Formula, Space group, System, Method, Remark, Result
UPtGa5, "P4/mmm, no. 123", "Al atom occupying a Ga lattice site (Al(Ga)) (12-fold site), 10% Al doping", DFT-PBEsol, not the ground state, density of states within about 0.4 eV of the Fermi level 0.963 states/eV per atom; spin polarisation near the Fermi level 39.92 %; net spin moment of the cell 1.838 μB; largest spin moment on one atom 0.856 μB
NbW2Mo, "F-43m, no. 216", "Ta atom occupying a W lattice site (Ta(W)) (next to 4 Mo and 4 W), 1-in-16 replacement", DFT-r2SCAN, -, lattice constant a 6.392 Å; mean distance from the doped site to its 8 nearest neighbours 2.790 Å; change in volume per atom 0.396 %